Simulation summary

When the reaction Ru(EtCp)2 → C14H17Ru* + H* (by C-H scission; Ru(EtCp)2 = bis(ethylcyclopentadienyl)ruthenium) on H/Ru(0001) (θ = 1 ML, fcc hollows) (1.01 nm² cell) is calculated with optB88-vdW//r²SCAN+rVV10 (remark: r2SCAN+rVV10 missed its lab check on barriers), the activation barrier from the adsorbed state is 1.84 eV and the ETS − E(separated reactants) is 0.74 eV. We ran HSE06 ΔSCF on r²SCAN+rVV10 geometries on a C atom (in a molecule with no bond to the surface; bonded to H, 2 C and Ru; one of 5 alike) of intact adsorbed (2,4-dimethylpentadienyl)(ethylcyclopentadienyl)ruthenium on amorphous SiO2 with 4.1 OH groups/nm² (coverage 0.69 per nm²) (remark: not checked against measurements; one small patch, and a learned potential made the glass; the surface is metastable, as it has a lower form) and found that its core-level C 1s binding-energy shift (relative to C bonded to H, 2 C and Ru in gaseous Ru(EtCp)(dmpd), 1.43, 1.43 and 2.22 Å from its heavy neighbours) is 0.10 eV. We ran transition-state theory on optB88-vdW//r²SCAN+rVV10 on the reaction O-H* + Ru(tmm)(CO)3 → O-Ru(CO)3(tmm·H)* (Ru(tmm)(CO)3 = tricarbonyl(trimethylenemethane)ruthenium) at a full inhibitor layer of bis(dimethylamino)dimethylsilane (bound by SiMe2(NMe2)2 + H* → SiC4H12N* + C2H7N; 1.7 per nm²), less one molecule per cell, on amorphous HfO2 with 6.7 OH/nm² (1.19 nm² cell, gas at 10 Pa) (remark: not checked against measurements; one patch of a glass that a learned potential made; with estimated vibrations) and found that its Ea(from adsorbed state, 250 °C) in the Arrhenius rate law is 1.57 eV, its base-10 logarithm of the unimolecular rate constant from the adsorbed state in s⁻¹ at 250 °C is -3.5, its log10 kr (reverse reaction, kr in s⁻¹) at 250 °C is 2.9 and its log10 of forward reaction events per site per second at 250 °C, disregarding the reverse reaction is -6.5. When a C atom (in C4H10Ga; bonded to 2 H, C and Ga, and to Mo of the surface) of reacted GaEt3 (split into C4H10Ga (on Mo) and C2H5 (on Mo)) on Mo(110) (clean surface) (coverage 0.89 per nm²) is calculated with r²SCAN on r²SCAN+rVV10 geometries (remark: other products may be lower), the ground-state Bader charge of C is -0.39 e, the C Bader charge (core-hole state, incl. hole charge) is -1.19 e and the screening electrons gained by the adsorbate with the core hole (Bader count, which overstates charge transfer) is 0.70. We ran r²SCAN on an O atom (bonded to 1 In, 2 Ga and 1 Zn; 3.44 Å from the defect) at interstitial H (charge +1; as a hydroxyl; nearest metals Zn at 2.4 Å, In at 2.4 Å, Zn at 2.6 Å, Ga at 2.7 Å and Zn at 2.9 Å) in amorphous In-Ga-Zn oxide (In:Ga:Zn = 2:2:1) (remark: such values missed their lab check; a learned potential made the glass) and found that its NQCC C_Q for ¹⁷O is -2.47 MHz and its asymmetry parameter η of the electric field gradient tensor is 0.38. We ran HSE on a Si dangling bond back-bonded to three Si atoms near the HfO2/Si(001) interface (0.6 Å into the Si from interface 1, the upper (001) face of Si against HfO2, Fermi level at the VBM of Si, against H2 molecules) (remark: one site in one model; not checked against measurements) and found that its ΔEf (q = 0) from the H-terminated site is 1.02 eV and its ΔEf (q = -1) from the H-terminated site is 1.88 eV. When the reaction Hf(OtBu)4 → C16H35HfO4* + H* (by C-H scission; Hf(OtBu)4 = tetrakis(tert-butoxo)hafnium) at a full inhibitor layer of butanethiol (bound by BuSH → C4H9* + S* + ½ H2; 2.7 per nm²), less one molecule per cell, on bare W(110) slab (1.48 nm² cell, gas at 10 Pa) is calculated with transition-state theory on r²SCAN+rVV10 (remark: not checked against measurements; with estimated vibrations), the Ea(from adsorbed state, 250 °C) in the Arrhenius rate law is 0.58 eV, the lg(A/s⁻¹) for the forward reaction of the adsorbed reactant, T = 250 °C is 9.7, the base-10 logarithm of the unimolecular rate constant from the adsorbed state in s⁻¹ at 250 °C is 4.2, the log10 kr (reverse reaction, kr in s⁻¹) at 250 °C is 2.0 and the lg of the reactive collision probability at the surface at 250 °C is -5.7. We ran r²SCAN+rVV10//rev-vdW-DF2 on solid Rh(C5H4NO2)(CO)2 (C5H4NO2 has SMILES O=c1ccccn1[O-]) (molecular crystal, space group P21/c, 4 formula units per primitive cell) (remark: the same calculation in rev-vdW-DF2 missed its lab check on differences between like compounds) and found that its ΔE_sub (static, no vibrations) is 118.8 kJ/mol and its ΔH_sub(298 K) estimated as ΔE_static − 2RT is 113.9 kJ/mol. We ran RPBE on r²SCAN geometries on Ru substituted at the W position in non-crystalline WSi2 (mean over sites) (remark: not checked against measurements; a learned potential made the glass; sites were chosen for an easy hop of the host's atom) and found that its energy gained on bringing a W vacancy from far away to a neighbouring site is 0.19 eV, its migration barrier into a neighboring W vacancy is 2.00 eV and its excess activation energy of vacancy-mediated hopping over W's own (hop barrier difference less vacancy binding) is -0.55 eV. We ran r²SCAN on r²SCAN+rVV10 geometries on a free-standing wurtzite (P6_3mc) GaN(10-10) slab with 7 cation layers (bare) (remark: not checked against measurements) and found that its surface energy γ (mean of both faces) is 1.88 J m-2, its energy above the bulk wurtzite phase (P63mc) is 276.5 meV per cation and its absolute electrostatic potential energy difference between the vacuum regions on either side of the slab is 0.00 eV. When interstitial manganese in Si (silicon) (charge +1, spin 2, about C3v symmetry, nucleus: Si with 4 Si at 2.35 to 2.43 Å and 1 Mn at 2.40 Å, 2.4 Å from the atom with the most spin) is calculated with DD-PBE0 on HSE06 geometries, the ∫(ρ↑ − ρ↓) dV over the atom's Voronoi cell is 0.059 electrons. We ran binary-encounter-Bethe (BEB) theory on Hartree-Fock orbitals with an ωB97M-V threshold on gaseous PdO(OH) (name: hydroxooxopalladium) (remark: not checked against measurements; its ionization threshold is unsure; Hartree-Fock's electronic state may differ from DFT's) and found that its peak value of the total electron ionisation cross-section Q_ion is 7.52 Å² and its position of the maximum in the electron ionisation cross-section is 98 eV.